DFT results

orthorhombic AuLaSe2 (space group Pnnm, #58), at the lattice parameters of LaAuS2
functional: HSE06
calculated band gap: 1.9 eV

HfZr2Ni4Ge4 (space group Immm)
functional: PET-OMat-S (machine-learned potential)
lowest optical phonon at the zone centre (negative if imaginary): 74.99 cm⁻¹

tetragonal Al2InAg3Se6 (space group I-4, #82)
functional: r2SCAN
lattice constant a: 6.047 Å
lattice constant c: 33.75 Å
density: 5.201 g/cm³
mean distance to the nearest neighbour: 2.480 Å
shortest distance from In to its first shell of neighbours: 2.601 Å
longest distance from In to its first shell of neighbours: 2.602 Å

tetragonal NiTiSrAs2 (space group I-4m2, #119)
functional: MACE-MPA-0 (machine-learned potential)
volume: 21 Å³ per atom

orthorhombic Mg2Cu4SiGeS8 (space group Amm2, #38)
functional: SevenNet-l3i5 (machine-learned potential)
formation energy: -0.7 eV per atom

rhombohedral PbHgSTe (space group R3m, #160)
functional: vdW-DF2
remark: doubtful: the gap is so narrow that the bands may be crossed or inverted
calculated band gap: 0.1 eV

MgSc2SnO6 (space group P-6m2)
functional: r2SCAN
volume: 12 Å³ per atom

monoclinic Ca5B3O9F (space group Cm, #8)
functional: LDA
remark: doubtful
hole mass (harmonic mean over directions): 2.971 m_e

Rh3IrAl4 (space group P4/mmm), +1% biaxial strain in the (110) plane
functional: HSE06
density of states within about 0.2 eV of the Fermi level: 0.164 states/eV per atom
energy relative to the unstrained cell: 3.459 meV/atom
mean in-plane stress, positive in tension: 4.095 GPa

tetragonal sodium bisulfide (NaHS) (space group P4/nmm, #129)
functional: r2SCAN+D3(BJ)
onset of strong absorption (10 per μm): 5.505 eV
reflectance at 589 nm: 8.530 %
refractive index at 589 nm: 1.825
extinction coefficient at 589 nm: 0.000
refractive index at 193 nm: 2.265
extinction coefficient at 193 nm: 0.733

tetragonal RhRu4 (space group I4/m, #87)
functional: r2SCAN
volume: 14 Å³ per atom

monoclinic PtFe3 (space group P2/m, #10), at the lattice parameters of Fe3Ni
functional: PBEsol+SOC
density of states within about 0.2 eV of the Fermi level: 0.990 states/eV per atom
largest spin moment on one atom: 2.416 μB
largest orbital moment on one atom, in size: 0.055 μB
experimental value: unstrained PtFe3 (Cu3Au type, Pm-3m): ordered moment 2.7 μB (for Fe, 4.2 K, atomically ordered)